Computed values

| crystal | space group | functional | average electron effective mass [mₑ] |
|---|---|---|---|
| Rb₆CdF₈ (rubidium cadmium fluoride) | Fm3̄m | r2SCAN | 0.57 |